First-principles data

SCAN+rVV10 predicts that the (010) surface plane of Rb2H2Te [#15] (5.9 Å film) has a conduction band minimum below the vacuum level of 0.87 eV.

r2SCAN predicts that Pd replacing Ta (Pd_Ta) in D022 tantalum trialuminide [#139] (1 in 9) has a DOS near EF (about ±0.4 eV) of 0.195 states/eV per atom.

AM05 predicts that Te replacing P (Te_P) (6-fold site) in KP (potassium monophosphide) [#19] (1 in 16) has a net spin magnetic moment per cell of 1 μB and a largest on-site spin moment of 0.404 μB.

r2SCAN predicts that BaSrCa2Te8 [P422] has a calculated band gap of 0.49 eV.

In experiments on GaS (phase not stated), the band gap is 2.5 eV (indirect, bulk). rVV10 predicts that GaS (gallium(II) sulfide) [#12] has a calculated largest spacing between adjacent energy levels near the Fermi level of 1.334 eV and a calculated electronic gap between occupied and empty levels of 1.334 eV.

HSE06 gives Fe2Ga2S5 [#194] (remark: not the ground state; doubtful: it includes the strain energy of another functional's geometry) a formation energy per atom of -0.77 eV per atom.

PBEsol predicts that Ir2SnB2 [#139] has a DOS near EF (about ±0.4 eV) of 0.320 states/eV per atom.

HISS gives a sheet of MgV2O2F8 [C2/m] (2 layers) a conduction band minimum below the vacuum level of 5.54 eV.

rev-vdW-DF2 predicts that MoRuGe4 [#11] has a DOS near EF (about ±0.4 eV) of 0.429 states/eV per atom.

HISS gives Au2SiTe4 [#121] a calculated band gap of 0.00 eV.

PET-OMat-S (machine-learned potential) gives Ir10CoAu [#12] a formation energy per atom of 0.14 eV per atom.

HSE06 gives the (100) surface plane of CdZn2O3 [#119] (9.9 Å film) a valence band maximum below the vacuum level of 6.41 eV.

LDA gives Zn replacing Hg (Zn_Hg) in Ag2HgSiS4 [#31] (1 in 4) (remark: doubtful: it includes the strain energy of another functional's geometry) a substitutional energy of -1.16 eV.

HSE06 gives Ti2Rh5Si [Pbam] a formation energy per atom of -1.11 eV per atom.

SevenNet-0 (machine-learned potential) predicts that a neutral vanadium self-interstitial in VPd3Au12 [#123] (32-atom cell, from the pure elements) has an E_form of 1.78 eV.

r2SCAN predicts that the (11-20) surface of Nb4InC2Se [P-6m2] (4.8 Å film) has an E_surf of 1.95 J m⁻².